At the HSE06 level, La2CoAlO6 (R-3) shows a calculated band-gap energy of 3.99 eV.